Within HSE06, ordered CaMg0.5Zn1.5 in No. 166 is found to have a lowest optical phonon frequency at Γ (imaginary shown as negative) of 78.20 cm⁻¹.
Within r2SCAN, Ta2Nb5 in No. 166 is found to have a lowest optical phonon frequency at Γ (imaginary shown as negative) of 83.60 cm⁻¹.
Within LDA, Ti2SiC in P4/mmm (+0.5% uniaxial strain along [100]) is found to have a lowest optical phonon frequency at Γ (imaginary shown as negative) of 67.05 cm⁻¹.
Within MACE-MPA-0 (machine-learned potential), Cd2HgMgTe4 in Pmm2 is found to have a lowest optical phonon frequency at Γ (imaginary shown as negative) of 25.80 cm⁻¹.
Within HSE06, RaMgPH in No. 156 (biaxially strained by -1% in the (0001) plane) is found to have a lowest optical phonon frequency at Γ (imaginary shown as negative) of 119.9 cm⁻¹.
CsRb3Se2 in P-4m2 (on the lattice of CsRb3S2) was studied in HSEsol, where its lowest optical phonon frequency at Γ (imaginary shown as negative) equals 52.20 cm⁻¹.
Within PBEsol, Cs2LiScCl6 in No. 164 (in the unit cell of Cs2LiAlCl6) is found to have a lowest optical phonon frequency at Γ (imaginary shown as negative) of 40.47 cm⁻¹, a mean electronic dielectric constant ε∞ of 3.145, a n∞ (orientational average) of 1.773 and an extraordinary minus ordinary refractive index of 0.024.
Within r2SCAN+D3(BJ), AlS in P63/mmc is found to have a lowest optical phonon frequency at Γ (imaginary shown as negative) of 27.24 cm⁻¹.
FrNa2AsTe4 in No. 121 was studied in r2SCAN, where its lowest optical phonon frequency at Γ (imaginary shown as negative) equals 14.74 cm⁻¹.
Within HSE06, NbAl2C2 in R-3m is found to have a lowest optical phonon frequency at Γ (imaginary shown as negative) of 202.9 cm⁻¹.
ordered MgS0.5Te0.5 in No. 156 (biaxially strained by +0.75% in the (0001) plane) was studied in PBEsol, where its lowest optical phonon frequency at Γ (imaginary shown as negative) equals 61.36 cm⁻¹.
NbAgRu in No. 194 was studied in r2SCAN, where its lowest optical phonon frequency at Γ (imaginary shown as negative) equals -67.44 cm⁻¹.
Within PBEsol, Hg3SSe2 in No. 156 (-2.4% [11-20] uniaxial strain) is found to have a lowest optical phonon frequency at Γ (imaginary shown as negative) of 15.94 cm⁻¹.
Y2In2S in R-3m was studied in PBEsol, where its lowest optical phonon frequency at Γ (imaginary shown as negative) equals 45.55 cm⁻¹.
Ba2OTe in No. 129 was studied in PBEsol, where its lowest optical phonon frequency at Γ (imaginary shown as negative) equals 34.50 cm⁻¹, its mean electronic dielectric constant ε∞ equals 5.524, its n∞ (orientational average) equals 2.350 and its extraordinary minus ordinary refractive index equals -0.098.
Within PBEsol, CuPN2 in No. 122 (+2.25% [110] uniaxial strain) is found to have a lowest optical phonon frequency at Γ (imaginary shown as negative) of 106.8 cm⁻¹ and a lattice thermal conductivity parallel to c (300 K) of 12.40 W m⁻¹ K⁻¹.
Within HSE06, Sc3Co2Ga in No. 123 (uniaxially strained by -3.6% along [001], zero transverse strain) is found to have a lowest optical phonon frequency at Γ (imaginary shown as negative) of 120.8 cm⁻¹.
SrAuBi in No. 194 was studied in MACE-MPA-0+D3(BJ) (machine-learned potential), where its lowest optical phonon frequency at Γ (imaginary shown as negative) equals -28.85 cm⁻¹.
In5As2Sb3 in Imm2 (-3% biaxial strain in the (001) plane) was studied in r2SCAN, where its lowest optical phonon frequency at Γ (imaginary shown as negative) equals 33.76 cm⁻¹.
Sc8Zr2LiZn in I4/mmm was studied in MACE-MPA-0 (machine-learned potential), where its lowest optical phonon frequency at Γ (imaginary shown as negative) equals 76.16 cm⁻¹.
Within r2SCAN, HfSn3O8 in No. 115 (-0.5% [001] uniaxial strain) is found to have a lowest optical phonon frequency at Γ (imaginary shown as negative) of 45.90 cm⁻¹, a mean electronic dielectric constant ε∞ of 3.784, a n∞ (orientational average) of 1.945 and an extraordinary minus ordinary refractive index of 0.023.
Within PET-OMat-S (machine-learned potential), Sb5AlN3P3 in No. 156 (in the unit cell of In5AlN3P3) is found to have a lowest optical phonon frequency at Γ (imaginary shown as negative) of -54.77 cm⁻¹.
Ag2BiGaS4 in No. 82 was studied in PBEsol, where its lowest optical phonon frequency at Γ (imaginary shown as negative) equals 21.57 cm⁻¹, its mean electronic dielectric constant ε∞ equals 8.528 and its n∞ (orientational average) equals 2.920.
Hg3SeTe2 in Imm2 was studied in r2SCAN, where its lowest optical phonon frequency at Γ (imaginary shown as negative) equals 18.18 cm⁻¹.
W3TaSi8 in No. 123 was studied in PET-OMAD-S (machine-learned potential), where its lowest optical phonon frequency at Γ (imaginary shown as negative) equals 82.96 cm⁻¹.
Within PBEsol, chalcopyrite MgSiP2 (+2% [110] uniaxial strain) is found to have a lowest optical phonon frequency at Γ (imaginary shown as negative) of 116.0 cm⁻¹.
Within PBEsol, Cs2La2ZnCdTe6 in Amm2 is found to have a lowest optical phonon frequency at Γ (imaginary shown as negative) of 18.06 cm⁻¹, a mean electronic dielectric constant ε∞ of 6.592 and a n∞ (orientational average) of 2.567.
Cu4Si in No. 87 (+1.5% [001] uniaxial strain) was studied in PBEsol, where its lowest optical phonon frequency at Γ (imaginary shown as negative) equals 132.6 cm⁻¹.
CsLiSnF6 in No. 149 was studied in r2SCAN, where its lowest optical phonon frequency at Γ (imaginary shown as negative) equals 48.84 cm⁻¹, its mean electronic dielectric constant ε∞ equals 1.943, its n∞ (orientational average) equals 1.394 and its extraordinary minus ordinary refractive index equals 0.002.
BaLaAuTe3 in No. 63 was studied in MACE-MPA-0 (machine-learned potential), where its lowest optical phonon frequency at Γ (imaginary shown as negative) equals 17.58 cm⁻¹.
Within PBEsol, ordered In0.8Ga0.2Sb in No. 44 (biaxially strained by +1.2% in the (001) plane) is found to have a lowest optical phonon frequency at Γ (imaginary shown as negative) of 35.88 cm⁻¹.
Cs2AuInH6 in No. 8 was studied in PBEsol, where its lowest optical phonon frequency at Γ (imaginary shown as negative) equals 30.77 cm⁻¹, its mean electronic dielectric constant ε∞ equals 3.613 and its n∞ (orientational average) equals 1.901.